Q: What does r2SCAN+rVV10 give for a C atom (bonded to 3 H and C) of intact adsorbed acetic acid on adsorbate-free Ta(110) (θ = 0.81 nm⁻²) (remark: at best metastable, as a reacted form is lower)?
A: The smallest bond length d(C–H) is 1.09 Å, the C-H bond length (max) is 1.10 Å, the carbon–carbon bond length is 1.50 Å and the z − z(top heavy atom of the adsorbate-free surface) is 3.3 Å.

Task: estimate the r2SCAN+rVV10 result for a C atom (bonded to 3 H and C; 2.0 Å above the adsorbate-free surface's top heavy atom; one of 7 alike) of intact adsorbed Ti(OiPr)4 on bare β-Si3N4(0001) (coverage 0.67 per nm²) (remark: the surface is metastable, as it has a lower form).
Answer: smallest bond length d(C–H) 1.09 Å, C-H bond length (max) 1.10 Å and carbon–carbon bond length 1.52 Å

Q: What does r2SCAN+rVV10 give for a C atom (bonded to 3 H and Pt, and to Hf of the surface) of intact adsorbed Pt(MeCp)Me3 on bare monoclinic HfO2(-111) (coverage 0.76 per nm²)?
A: The smallest bond length d(C–H) is 1.09 Å, the C-H bond length (max) is 1.10 Å, the C-Pt bond distance is 2.05 Å, the bond length between adsorbate C and surface Hf is 2.89 Å and the z − z(top heavy atom of the adsorbate-free surface) is 1.5 Å.

Q: What does r2SCAN+rVV10 give for a C atom (bonded to 2 H, and to 3 Mo of the surface) of intact adsorbed CH2 on bare Mo(110) (coverage 0.89 per nm²)?
A: The smallest bond length d(C–H) is 1.10 Å, the C-H bond length (max) is 1.15 Å, the min. C-Mo bond length (to surface) is 2.16 Å, the longest C–Mo bond length to the surface is 2.38 Å and the z − z(top heavy atom of the adsorbate-free surface) is 1.5 Å.

Q: What does r2SCAN+rVV10 give for a C atom (in CH3AlCl2; bonded to 3 H and Al, and to Ti of the surface) of reacted AlMeCl2 (inserted into a surface bond) on bare C54-TiSi2(001) (coverage 0.64 per nm²) (remark: the thin slab distorts; the surface is metastable, as it has a lower form; other products may be lower)?
A: The smallest bond length d(C–H) is 1.09 Å, the C-H bond length (max) is 1.11 Å, the C-Al bond distance is 2.07 Å, the bond length between adsorbate C and surface Ti is 2.39 Å and the z − z(top heavy atom of the adsorbate-free surface) is 2.3 Å.

Q: What does r2SCAN+rVV10 give for a C atom (bonded to 3 H and C; one of 9 alike) of intact adsorbed Ta(NtBu)(NEt2)3 on adsorbate-free Ir(111) (θ = 0.63 nm⁻²)?
A: The smallest bond length d(C–H) is 1.08 Å, the C-H bond length (max) is 1.09 Å, the carbon–carbon bond length is 1.52 Å and the z − z(top heavy atom of the adsorbate-free surface) is 4.1 Å.